Simulation summary

We ran PBE0-D3(BJ)/SMD//B3LYP-D4 on the reaction GeH(OH)2-GeH3 + HF2⁻ (Ge-Ge cleavage, aqueous, Ge cluster model) (3 extra explicit H2O, [etchant] = 1 M, associative pathway) (remark: this method missed its lab check) and found that its free energy of the product complex with respect to the isolated reactants at 25 °C is 7.0 kJ mol⁻¹.
When the aqueous cleavage of the Si-F bond of Si(OSiH3)(OH)2-F (a cluster model of fluorinated SiO2) by acid hydrolysis with H3O⁺ (3 further explicit waters, etchant at 1 mol/L, associative path) is calculated with ωB97M-V/SMD//B3LYP-D4 (remark: this method missed its lab check; probably too high, as the hydronium must stay beside the bond), the free energy of the product complex with respect to the isolated reactants at 25 °C is 65.4 kJ mol⁻¹.
We ran PBE0-D3(BJ)/SMD//B3LYP-D4 on the aqueous cleavage of the Si-O bond of SiF2-O in the ring SiF2O(SiH2O)2 (a cluster model of strained SiO2) by water (3 additional explicit water molecules, pure water, associative mechanism) (remark: this method missed its lab check) and found that its free energy of the product complex with respect to the isolated reactants at 25 °C is -5.1 kJ mol⁻¹.
When H3O⁺-assisted cleavage of the Si–O bond by HF in water for the Si(OH)F2-OSiH3 cluster model of SiO2 (explicit solvation by 3 extra waters, 1 molar etchant in preassociated form, associative channel) is calculated with ωB97M-V/SMD//B3LYP-D4 (remark: this method missed its lab check), the free energy of the product complex with respect to the isolated reactants at 25 °C is 25.5 kJ mol⁻¹.
When acid hydrolysis of the Ge–O bond in the GeO2 cluster model GeCl(OH)2-OGeH3 by aqueous H3O⁺ (3 extra explicit H2O, [etchant] = 1 M, associative pathway) is calculated with ωB97M-V/C-PCM//B3LYP-D4 (remark: this method missed its lab check), the free energy of the product complex with respect to the isolated reactants at 25 °C is 42.9 kJ mol⁻¹.
When Zr-N scission by HF2⁻ at an oxidized Zr nitride surface (aqueous, cluster model Zr(OH)3-NH2) (extra explicit waters: 3, etchant: 1 M, path: new group binds to the metal first) is calculated with PBE0-D3(BJ)/SMD//B3LYP-D4 (remark: this method missed its lab check; includes the metal's uptake of water; the metal may hold too few waters), the free energy of the product complex with respect to the isolated reactants at 25 °C is -128.3 kJ mol⁻¹.
We ran r²SCAN-D4/SMD//B3LYP-D4 on the aqueous cleavage of the Si-O bond of Si(OH)-O at a corner of the prism Si6O9, on the edge between its two triangles, whose other corners bear H (a cluster model of SiO2) by water (helped by H3PO4) (3 extra explicit H2O, [etchant] = 1 M, associative pathway) (remark: this method missed its lab check) and found that its free energy of the product complex with respect to the isolated reactants at 25 °C is 29.0 kJ mol⁻¹.
When the aqueous cleavage of the Si-H bond of Si-H at a corner of a ten-atom cage cut from silicon and capped with H, as on a (111) face (a cluster model of silicon) by F⁻ (3 extra explicit H2O, [etchant] = 1 M, associative pathway) is calculated with PBE0-D3(BJ)/SMD//B3LYP-D4 (remark: this method missed its lab check), the free energy of the product complex with respect to the isolated reactants at 25 °C is 13.9 kJ mol⁻¹.
We ran r²SCAN-D4/SMD//B3LYP-D4 on Si-O hydrolysis in Si(NHSiH3)2(OH)-OSiH3 (SiON cluster model, aqueous, H3PO4-assisted) (3 extra explicit H2O, [etchant] = 1 M, associative pathway) (remark: this method missed its lab check) and found that its free energy of the product complex with respect to the isolated reactants at 25 °C is 27.1 kJ mol⁻¹.
When the aqueous cleavage of the Si-O bond of SiF3-OAs(OH)2 (a cluster model of arsenic-doped oxide) by water (3 additional explicit water molecules, pure water, associative mechanism) is calculated with r²SCAN-D4/SMD//B3LYP-D4 (remark: this method missed its lab check), the free energy of the product complex with respect to the isolated reactants at 25 °C is -1.8 kJ mol⁻¹.
We ran ωB97M-V/SMD//B3LYP-D4 on the attack of aqueous OH⁻ on the SiGe cluster model Ge(SiH3)2(OH)-GeH3 with cleavage of the Ge–Ge bond (3 extra explicit H2O, [etchant] = 1 M, associative pathway) (remark: this method missed its lab check) and found that its free energy of the product complex with respect to the isolated reactants at 25 °C is 20.0 kJ mol⁻¹.
When Si–N bond rupture upon H3PO4 attack on the silicon nitride model compound Si(NH2)2(OH)-N(SiH3)2 in aqueous media (3 extra explicit H2O, [etchant] = 1 M, associative pathway) is calculated with ωB97M-V/SMD//B3LYP-D4 (remark: this method missed its lab check), the free energy of the product complex with respect to the isolated reactants at 25 °C is -24.5 kJ mol⁻¹.